Computed values

Crystal	Symmetry	Functional	Formation energy [eV per atom]
hexagonal Y₃Ni₂AuAl₃	No. 189	DFT (PBEsol)	-0.65
tetragonal YBa2Cu3O6	P4/mmm	MACE-MPA-0 (machine-learned potential)	-2.02